Computed values

We ran MACE-MPA-0 (machine-learned potential) on HfW$_2$TaC$_4$ in C2/m and found that its formation energy from the elements is -0.4 eV atom⁻¹. When ordered Sn$_2$NTe$_{0.5}$Se$_{0.5}$ in P-6m2 is calculated with r²SCAN, the formation energy from the elements is 0.4 eV atom⁻¹. When CoGa$_2$O$_6$ in Pnnm (spin-polarized, FM) is calculated with GGA-PBEsol, the formation energy from the elements is -1.2 eV atom⁻¹. When ordered Ba$_{0.5}$Sr$_{0.5}$RuO$_3$ in P3m1 is calculated with MS-B86bl (remark: doubtful: it includes the strain energy of another functional's geometry), the formation energy from the elements is -1.7 eV atom⁻¹. We ran SevenNet-l3i5 (machine-learned potential) on InAu2Sb in P4/mmm and found that its formation energy from the elements is -0.1 eV atom⁻¹. When AgCu$_2$Sn$_4$ in R-3m is calculated with HSE, the formation energy from the elements is 0.0 eV atom⁻¹. When Cr$_2$Pt$_2$AgAu$_3$ in Fmmm is calculated with HSE, the formation energy from the elements is -0.2 eV atom⁻¹. When MnFe in Pmma is calculated with mBEEF (remark: doubtful: it includes the strain energy of another functional's geometry), the formation energy from the elements is 0.5 eV atom⁻¹. When CoInAlSe$_4$ in I-4 is calculated with SevenNet-0 (machine-learned potential), the formation energy from the elements is -0.5 eV atom⁻¹. We ran rev-vdW-DF2 on Ga4S2Se3Te in Pm and found that its formation energy from the elements is -0.5 eV atom⁻¹. We ran mBEEF on Ti$_2$TaV$_3$C$_4$ in P-3m1 and found that its formation energy from the elements is -0.5 eV atom⁻¹. We ran optB88-vdW on WPtNi2Ge2 in P4mm (remark: doubtful: it includes the strain energy of another functional's geometry) and found that its formation energy from the elements is 0.0 eV atom⁻¹. When Co$_5$Pd$_2$ in C2/m is calculated with GGA-PBEsol, the formation energy from the elements is 0.1 eV atom⁻¹. We ran r²SCAN on Cu$_2$BiMnSe$_4$ in I-42m and found that its formation energy from the elements is -0.4 eV atom⁻¹. We ran HSE on Ti$_5$SnGa$_2$O$_2$ in Amm2 and found that its formation energy from the elements is -1.2 eV atom⁻¹. We ran HSE on BeAl2P2 in P63/mmc and found that its formation energy from the elements is -0.1 eV atom⁻¹. When C$_7$H$_3$F$_2$As in P2$_1$/m is calculated with HSE06+D3(BJ), the formation energy from the elements is -0.1 eV atom⁻¹. We ran r²SCAN on Au$_4$Zn in I4/mmm and found that its formation energy from the elements is -0.1 eV atom⁻¹. We ran optB88-vdW on ScPtCoCu in Pmmm (remark: doubtful: it includes the strain energy of another functional's geometry) and found that its formation energy from the elements is -0.5 eV atom⁻¹. When Zr$_3$Ga$_2$ in P4/mbm is calculated with r²SCAN, the formation energy from the elements is -0.6 eV atom⁻¹. We ran HSE06+D3(BJ) on ZrPt3Se6Te2 in P3m1 (remark: doubtful: it includes the strain energy of another functional's geometry) and found that its formation energy from the elements is -0.7 eV atom⁻¹. When LaPdIn in P-6m2 is calculated with PET-OMAD-S (machine-learned potential) (remark: doubtful: it relaxed to a cell whose proportions differ from the given one's by over 8%), the formation energy from the elements is -0.7 eV atom⁻¹. When Ti$_5$SnSi$_2$ in I4/mcm is calculated with r²SCAN, the formation energy from the elements is -0.6 eV atom⁻¹. When Ba$_3$MoSe$_6$ in C2/m is calculated with r²SCAN (remark: doubtful: it includes the strain energy of another functional's geometry), the formation energy from the elements is -1.3 eV atom⁻¹.